Computed values

PET-OMat-S (machine-learned potential) run on Al₄As₄BN (R3m) finished: modulus of rigidity (Hill average) = 40.35 GPa, E_VRH = 104.2 GPa, C11 = 127.9 GPa, C12 = 57.05 GPa, C13 = 47.65 GPa, C33 = 195.2 GPa
SevenNet-l3i5 (machine-learned potential) run on hafnium tungsten nitride (Hf₂WN) (Immm) finished: modulus of rigidity (Hill average) = 57.78 GPa, E_VRH = 155.8 GPa, Poisson's ratio (Hill) = 0.348, polycrystalline longitudinal elastic wave velocity vl = 4.125 km s⁻¹, aggregate shear-wave velocity VS = 1.992 km s⁻¹, ΘD (elastic) = 265.6 K
GFN1-xTB (tight binding) run on vanadium titanium carbide (V₄TiC₄) (I4/m) finished: modulus of rigidity (Hill average) = 91.06 GPa, E_VRH = 236.5 GPa, C11 = 335.5 GPa, C12 = 130.8 GPa, C13 = 119.0 GPa, C33 = 355.1 GPa
DFT (PBEsol) run on AsSbSnZn (I2₁2₁2₁) finished: modulus of rigidity (Hill average) = 26.71 GPa, E_VRH = 68.63 GPa, Poisson's ratio (Hill) = 0.285, polycrystalline longitudinal elastic wave velocity vl = 3.959 km s⁻¹, aggregate shear-wave velocity VS = 2.173 km s⁻¹, ΘD (elastic) = 237.7 K
Stillinger-Weber (force field) run on CdS₅SeZn₅ (P3m1) finished: modulus of rigidity (Hill average) = 31.71 GPa, E_VRH = 84.15 GPa, C11 = 124.6 GPa, C12 = 57.73 GPa, C13 = 57.57 GPa, C33 = 134.6 GPa
MACE-MPA-0 (machine-learned potential) run on BaIn2O4 (Fd-3m) finished: modulus of rigidity (Hill average) = 26.46 GPa, E_VRH = 72.92 GPa, C11 = 117.0 GPa, C12 = 91.00 GPa, C44 = 42.38 GPa, Poisson's ratio (Hill) = 0.378
rVV10 run on zinc tungsten sulfide (ZnWS₄) (C2/c) finished: modulus of rigidity (Hill average) = 12.39 GPa, E_VRH = 33.20 GPa, Poisson's ratio (Hill) = 0.340
r2SCAN meta-GGA run on CsK₂Bi intermetallic (Fm3̄m) finished: modulus of rigidity (Hill average) = 8.90 GPa, E_VRH = 21.72 GPa, C11 = 21.26 GPa, C12 = 8.79 GPa, C44 = 11.30 GPa
PET-OMAD-S (machine-learned potential) run on barium molybdenum oxide (BaMoO₄) (P2₁/m) finished: modulus of rigidity (Hill average) = 13.94 GPa, E_VRH = 37.12 GPa, relative energy vs. the I41/a polymorph = 51.25 meV per atom, Poisson's ratio (Hill) = 0.331, polycrystalline longitudinal elastic wave velocity vl = 3.389 km s⁻¹, aggregate shear-wave velocity VS = 1.703 km s⁻¹
PET-OMat-S (machine-learned potential) run on VMoC (P31m) finished: modulus of rigidity (Hill average) = 127.4 GPa, E_VRH = 329.2 GPa, C11 = 422.4 GPa, C12 = 178.3 GPa, C13 = 191.2 GPa, C33 = 407.4 GPa
HISS run on GeO₄V (I4̄) finished: modulus of rigidity (Hill average) = 13.98 GPa, E_VRH = 34.14 GPa, C11 = 46.00 GPa, C12 = -8.59 GPa, C13 = 15.49 GPa, C33 = 63.79 GPa
MACE-MPA-0 (machine-learned potential) run on Ta2Nb2Mo3Pt (Pmmm) finished: modulus of rigidity (Hill average) = 82.57 GPa, E_VRH = 222.9 GPa, maximum phonon frequency at Γ (simulation cell) = 224.1 cm⁻¹, ΔH_mix relative to Nb₄Mo₃Pt (Pmmm) and Ta₄Mo₃Pt (Pmmm) = 7.910 meV per atom, Poisson's ratio (Hill) = 0.350, polycrystalline longitudinal elastic wave velocity vl = 5.317 km s⁻¹
DFT (PBEsol) run on cadmium lead tin telluride (CdPb₂SnTe₄) (P2/m) finished: modulus of rigidity (Hill average) = 21.76 GPa, E_VRH = 56.62 GPa, Poisson's ratio (Hill) = 0.301, polycrystalline longitudinal elastic wave velocity vl = 3.149 km s⁻¹, aggregate shear-wave velocity VS = 1.680 km s⁻¹, ΘD (elastic) = 177.7 K
PET-OMAD-S (machine-learned potential) run on Cu₆NSi₂ (Fm3̄m) finished: modulus of rigidity (Hill average) = 36.62 GPa, E_VRH = 101.6 GPa, C11 = 226.6 GPa, C12 = 111.6 GPa, C44 = 26.84 GPa, Poisson's ratio (Hill) = 0.387
PET-OMat-S (machine-learned potential) run on Cu₂GeS₃ (P31m) finished: modulus of rigidity (Hill average) = 18.58 GPa, E_VRH = 51.03 GPa, C11 = 90.49 GPa, C12 = 63.89 GPa, C13 = 41.74 GPa, C33 = 129.6 GPa
MACE-MPA-0 (machine-learned potential) run on titanium vanadium aluminum carbide (Ti₂VAlC₂) (P3m1) finished: modulus of rigidity (Hill average) = 117.5 GPa, E_VRH = 288.6 GPa, C11 = 354.9 GPa, C12 = 117.5 GPa, C13 = 90.48 GPa, C33 = 295.3 GPa
MACE-MPA-0 (machine-learned potential) run on Ge4SSeTe2 (R3m) finished: modulus of rigidity (Hill average) = 8.77 GPa, E_VRH = 23.84 GPa, C11 = 77.23 GPa, C12 = 25.69 GPa, C13 = 22.51 GPa, C33 = 21.21 GPa
MACE-MPA-0+D3(BJ) (machine-learned potential) run on lithium magnesium thallium oxide (LiMgTlO₃) (Imm2) finished: modulus of rigidity (Hill average) = 40.95 GPa, E_VRH = 107.9 GPa, Poisson's ratio (Hill) = 0.317, polycrystalline longitudinal elastic wave velocity vl = 4.653 km s⁻¹, aggregate shear-wave velocity VS = 2.408 km s⁻¹, ΘD (elastic) = 359.6 K
PET-OMAD-S (machine-learned potential) run on HfPdCuIn intermetallic (F4̄3m) finished: modulus of rigidity (Hill average) = 42.29 GPa, E_VRH = 115.1 GPa, C11 = 163.9 GPa, C12 = 125.2 GPa, C44 = 70.85 GPa, Poisson's ratio (Hill) = 0.361
PET-OMAD-S (machine-learned potential) run on hafnium palladium nitride (Hf₂PdN) (R3m) finished: modulus of rigidity (Hill average) = 68.20 GPa, E_VRH = 181.4 GPa, C11 = 268.4 GPa, C12 = 122.0 GPa, C13 = 129.9 GPa, C33 = 304.9 GPa
PET-OMat-S (machine-learned potential) run on NiIn₂SnBi intermetallic (P3m1) finished: modulus of rigidity (Hill average) = 14.75 GPa, E_VRH = 40.09 GPa, C11 = 66.02 GPa, C12 = 39.40 GPa, C13 = 40.19 GPa, C33 = 57.24 GPa
PET-OMat-S (machine-learned potential) run on calcium hafnium zirconium arsenide (Ca₂HfZrAs₄) (P2/m) finished: modulus of rigidity (Hill average) = 44.10 GPa, E_VRH = 109.8 GPa, Poisson's ratio (Hill) = 0.245, polycrystalline longitudinal elastic wave velocity vl = 4.732 km s⁻¹, aggregate shear-wave velocity VS = 2.750 km s⁻¹, ΘD (elastic) = 318.9 K
DFT-LDA run on AsIn₃PSb (P3m1) finished: modulus of rigidity (Hill average) = 25.48 GPa, E_VRH = 66.64 GPa, C11 = 95.09 GPa, C12 = 42.59 GPa, C13 = 33.95 GPa, C33 = 108.4 GPa
PET-OMAD-S (machine-learned potential) run on magnesium cadmium sulfide (MgCd₃S₄) (P4̄3m) finished: modulus of rigidity (Hill average) = 17.06 GPa, E_VRH = 46.65 GPa, C11 = 71.55 GPa, C12 = 52.36 GPa, C44 = 25.07 GPa, Poisson's ratio (Hill) = 0.368